| compound | system | theory | remark | result |
|---|---|---|---|---|
| NH$_{3}$-assisted hydrolysis of the Si–N bond in the silicon nitride cluster model Si(NHSiH$_{3}$)$_{2}$(NH$_{2}$)-NHSiH$_{3}$ in aqueous solution | associative pathway, 3 additional explicit waters, etchant concentration 1 mol/L | PBE0-D3(BJ)/SMD//B3LYP-D4 | this method missed its lab check | ΔG(separated reactants → reactant complex) at 25 °C 14.9 kJ mol⁻¹; Gibbs free energy of the first transition state (Si-O bond formation and H transfer) relative to the separated reactants at 25 °C 57.6 kJ mol⁻¹; ΔG for forming the first intermediate, an adduct, from the separate reactants at 25 °C 59.9 kJ mol⁻¹; G(TS2) − G(separated reactants) for H transfer at 25 °C 60.2 kJ mol⁻¹; Gibbs energy ΔG of the 2nd intermediate (addition complex) relative to the infinitely separated reactants at 25 °C 10.4 kJ mol⁻¹; ΔG(TS3, H transfer) vs. separated reactants at 25 °C 56.8 kJ mol⁻¹ |
| the aqueous oxidation of the Si-Si bond of SiH(SiH3)(OH)-SiH3 (a cluster model of silicon) by peracetic acid with HF | 3 further explicit waters, etchant at 1 mol/L, its parts already together, multistep oxidation | LC-ωPBE-D3(BJ)/SMD//B3LYP-D4 | this method missed its lab check | ΔG(separated reactants → reactant complex) at 25 °C 13.7 kJ mol⁻¹; Gibbs free energy of the first transition state (Si-O bond formation and H transfer) relative to the separated reactants at 25 °C 53.4 kJ mol⁻¹; G(adduct intermediate) − G(separated reactants) at 25 °C 50.5 kJ mol⁻¹; ΔG(TS2) vs. separated reactants (Si–O formation, Si–Si and O–O scission, H transfer, 25 °C) 93.3 kJ mol⁻¹; ΔG$_{PC}$ relative to isolated reactants (T = 25 °C) -508.7 kJ mol⁻¹ |
| oxidation of the Si–H bond in the silicon cluster model Si(SiH$_{3}$)F$_{2}$–H by aqueous H$_{2}$SO$_{5}$ | 3 additional explicit water molecules, 1 M preassociated etchant, stepwise oxidation | ωB97M-V/SMD//B3LYP-D4 | this method missed its lab check | ΔG(separated reactants → reactant complex) at 25 °C 19.5 kJ mol⁻¹; G(adduct intermediate) − G(separated reactants) at 25 °C 57.7 kJ mol⁻¹; G$_{rel}$ of TS2 (H–O formation + Si–H scission + O–O scission + H transfer, 25 °C, zero at isolated reactants) 97.1 kJ mol⁻¹; ΔG$_{PC}$ relative to isolated reactants (T = 25 °C) -443.3 kJ mol⁻¹ |
| aqueous-phase Si-O bond breaking of the silylated oxide or low-k film cluster model Si(CH$_{2}$CH$_{2}$CF$_{3}$)(CH$_{3}$)$_{2}$-OSiH$_{3}$ by F⁻ | associative pathway, 3 additional explicit waters, etchant concentration 1 mol/L | r2SCAN-D4/SMD//B3LYP-D4 | this method missed its lab check | ΔG(separated reactants → reactant complex) at 25 °C 34.7 kJ mol⁻¹; Gibbs free energy of the first transition state (Si-F bond formation) relative to the separated reactants at 25 °C 87.4 kJ mol⁻¹; G(adduct intermediate) − G(separated reactants) at 25 °C 78.6 kJ mol⁻¹; ΔG(isolated reactants → transition state 2) for cleavage of the Si–O bond at 25 °C 79.9 kJ mol⁻¹; ΔG$_{PC}$ relative to isolated reactants (T = 25 °C) 49.0 kJ mol⁻¹ |
| the aqueous cleavage of the Sb-O bond of Sb(OH)2-OSb(OH)2 (a cluster model of the native oxide of a III-V compound of Sb) by H3PO4 | 3 further explicit waters, etchant at 1 mol/L, associative path | ωB97M-V/C-PCM//B3LYP-D4 | this method missed its lab check | ΔG(separated reactants → reactant complex) at 25 °C 12.2 kJ mol⁻¹ |
| the aqueous cleavage of the Si-N bond of Si(OSiH3)(NH2)2-NHSiH3 (a cluster model of silicon oxynitride) by two HF | 3 further explicit waters, etchant at 1 mol/L, its parts already together, associative path | r2SCAN-D4/SMD//B3LYP-D4 | this method missed its lab check | ΔG(separated reactants → reactant complex) at 25 °C -9.8 kJ mol⁻¹; Gibbs free energy of the first transition state (Si-F bond formation) relative to the separated reactants at 25 °C 6.6 kJ mol⁻¹; ΔG for forming the first intermediate, an adduct, from the separate reactants at 25 °C -47.6 kJ mol⁻¹; TS2 free energy vs. free reactants (2 H transfers, 25 °C) -50.5 kJ mol⁻¹; Gibbs energy ΔG of the 2nd intermediate (addition complex) relative to the infinitely separated reactants at 25 °C -67.3 kJ mol⁻¹; ΔG(TS3, Si–O formation) vs. separated reactants at 25 °C -41.9 kJ mol⁻¹ |
| the aqueous cleavage of the Si-N bond of Si(NH2)2(OH)-NHSiH3 (a cluster model of silicon nitride) by OH⁻ | 4 further explicit waters, etchant at 1 mol/L, associative path | PBE0-D3(BJ)/SMD//B3LYP-D4 | this method missed its lab check | ΔG(separated reactants → reactant complex) at 25 °C -10.5 kJ mol⁻¹; Gibbs free energy of the first transition state (Si-O bond formation) relative to the separated reactants at 25 °C 50.3 kJ mol⁻¹; ΔG for forming the first intermediate, an adduct, from the separate reactants at 25 °C 21.2 kJ mol⁻¹; G(TS2) − G(separated reactants) for H transfer at 25 °C 31.2 kJ mol⁻¹; Gibbs energy ΔG of the 2nd intermediate (addition complex) relative to the infinitely separated reactants at 25 °C 2.8 kJ mol⁻¹; Gibbs energy of the third reaction intermediate (adduct) minus the summed Gibbs energies of the individual reactants at 25 °C 41.5 kJ mol⁻¹ |
| aqueous-phase peracetic acid oxidation of the Si-Ge bond in a Si(GeH$_{3}$)(OH)F-GeH$_{3}$ cluster representing SiGe | reactants plus 3 explicit H2O, etchant conc. 1 M, multistep oxidative route | ωB97M-V/C-PCM//B3LYP-D4 | this method missed its lab check | ΔG(separated reactants → reactant complex) at 25 °C 31.8 kJ mol⁻¹; Gibbs free energy of the first transition state (Si-O bond formation and H transfer) relative to the separated reactants at 25 °C 56.0 kJ mol⁻¹; G(adduct intermediate) − G(separated reactants) at 25 °C 45.7 kJ mol⁻¹; relative Gibbs energy of TS2 at 25 °C (forming Ge–O, breaking Si–Ge and O–O, separated reactants = 0) 70.0 kJ mol⁻¹; ΔG$_{PC}$ relative to isolated reactants (T = 25 °C) -450.5 kJ mol⁻¹ |